Simulation summary

PBEsol on r²SCAN geometries run on interstitial Ir in amorphous ZrO2, q = +1 e, averaged over the simulation cells (remark: not checked against measurements; a learned potential made the glass; a saddle is unconfirmed) finished: migration barrier over 10 Å from the lowest-energy site = 3.08 eV
HSE06 on r²SCAN geometries run on interstitial Ir in amorphous LaAlO3, q = +1 e, averaged over the simulation cells (remark: not checked against measurements; a learned potential made the glass; an electronic state is unsure; a saddle is unconfirmed) finished: migration barrier over 10 Å from the lowest-energy site = 3.27 eV
DFT (r2SCAN) run on interstitial Ir in amorphous AlN, q = +1 e, averaged over the simulation cells (remark: not checked against measurements; a learned potential made the glass; a lower path may be missing; an electronic state is unsure) finished: migration barrier over 10 Å from the lowest-energy site = 3.60 eV
HSE06 on r²SCAN geometries run on interstitial Ti in amorphous Ga2O3, q = +4 e, averaged over the simulation cells (remark: not checked against measurements; a learned potential made the glass; a lower path may be missing) finished: migration barrier over 10 Å from the lowest-energy site = 5.19 eV
HSE06 on r²SCAN geometries run on interstitial La in amorphous Nb2O5, q = +3 e, averaged over the simulation cells (remark: not checked against measurements; a learned potential made the glass; a lower path may be missing; the glass settles at the lowest site, which raises the barrier) finished: migration barrier over 10 Å from the lowest-energy site = 2.85 eV
PBEsol on r²SCAN geometries run on additional Ba atom in porous low-k organosilicate (SiCOH) containing two CH3 groups for every three Si, q = +2 e, averaged over the simulation cells (remark: not checked against measurements; the glass is a bond-switching model) finished: migration barrier over 10 Å from the lowest-energy site = 1.47 eV
DD-PBE0 on r²SCAN geometries run on interstitial Y in organosilicate glass (SiCOH), CH3/Si = 1/3, q = +1 e, averaged over the simulation cells (remark: not checked against measurements; the glass is a bond-switching model; a lower path may be missing; a saddle is unconfirmed) finished: migration barrier over 10 Å from the lowest-energy site = 3.80 eV
DD-PBE0 on r²SCAN geometries run on an extra Ni atom in amorphous MgSiO3, charge +1, mean over cells (remark: not checked against measurements; a learned potential made the glass) finished: migration barrier over 10 Å from the lowest-energy site = 1.80 eV